LDA run on CaAg₂SiSe₃S (space group #1) (remark: doubtful: it relaxed to a cell whose proportions differ from the given one's by over 8%) finished: energy of mixing ΔE_mix (reference states: CaAg₂SiSe₄ and CaAg₂SiS₄, both in space group I222) = 1.484 meV per atom
TM run on CaAg₂SiSe₂S₂ (space group #5) finished: energy of mixing ΔE_mix (reference states: CaAg₂SiSe₄ and CaAg₂SiS₄, both in space group I222) = 2.843 meV per atom